Calculated properties

PBEsol predicts that the CaN2 (100) surface in I4/mmm, No. 139 (thickness t = 9.0 Å) has a calculated VBM–CBM gap of 0.00 eV.

rigid-ion Morse (force field) gives Mg3O4Zn in P-43m, No. 215 a bulk modulus of 128 GPa.

r2SCAN predicts that the AlCSiTa (11-20) surface in R3m, No. 160 (thickness t = 9.2 Å) has a density of states N(E) averaged over approximately E_F ± 0.2 eV of 0.303 states/eV per atom.

HSE06@PBE gives the SSeZn2 (010) surface in Pmc2_1, No. 26 (thickness t = 13.7 Å) a conduction band minimum below the vacuum level of 3.77 eV.

r2SCAN predicts that GePt2Si in Pmma, No. 51 has a density of states N(E) averaged over approximately E_F ± 0.4 eV of 0.169 states/eV per atom.

PBE+U gives the rutile O2Ti (100) surface in P4_2/mnm, No. 136 (thickness t = 11.5 Å) a calculated VBM–CBM gap of 2.51 eV. When bulk O2Ti (rutile, P42/mnm) is measured, the band gap is 3.0 eV (bulk).

r2SCAN gives a neutral O vacancy in CoV2O4 in Fd-3m (28-atom cell) a density of states N(E) averaged over approximately E_F ± 0.4 eV of 0.403 states/eV per atom, a spin polarisation near the Fermi level of 65.47 % and a largest single-site spin moment (m_max) of 2.423 μB.

LAK gives a substitutional cadmium impurity at the indium site (site 3 of 5) in In8La3Pb in Pmmm, No. 47 (6.25% Cd substitution) (remark: doubtful) a density of states N(E) averaged over approximately E_F ± 0.4 eV of 0.444 states/eV per atom.

PBE+D3(BJ) predicts that a neutral missing selenium atom (site 1 of 3) in Ga2In2SSe3 in P3m1, No. 156 ((0001) biaxial strain ε = +1% (indexed on the ordered crystal's axes), 32 atoms per cell, elemental reference states) has an E_f of 2.00 eV.

PBE gives a neutral missing gallium atom (4-fold site) in Ga2O3 in P-1, No. 2 (supercell size: 30 atoms, chemical potential limit: Ga-rich) an E_f of 8.99 eV.

PBEsol predicts that Ag substituting for Re in Re2C in P63/mmc (1 in 16) has a density of states N(E) averaged over approximately E_F ± 0.4 eV of 0.363 states/eV per atom.

PBE gives cubic O3Y2 a ΔH_f of -3.59 eV/atom. Experiment gives O3Y2 (Ia-3) a formation enthalpy of -1905.4 kJ/mol (α, 298 K).